DFT results

crystal	space group	functional	calculated VBM–CBM gap [eV]	experiment
CaCuSn₃	No. 65	r²SCAN	0.00	-
Li₂Cu₂TeO₆	No. 12	HSE	3.92	-
Sr₄Nb₃MoO₁₂	No. 229	HSE	0.00	-
C32H32N2	P-1	HSE	3.27	-
Sc₄C₂BiSb	No. 187	r²SCAN	0.00	-
CaCuScSeS2	Cmcm	HSE	1.69	-
YScNi₂Si₄	No. 38	r²SCAN	0.00	-
Rb₂TlMo₃F₁₂	No. 12	HSE	3.41	-
alpha-SnTe	-	HSE	0.34	SnTe (NaCl type, Fm-3m): band gap = 0.18 eV (at L)
CeGeOSe₂	No. 11	HSE	0.00	-
Cs₃Mg₂HgCl₉	No. 164	r2SCAN+rVV10	2.64	-
SrPt4ZnSb	R-3	r²SCAN	0.00	-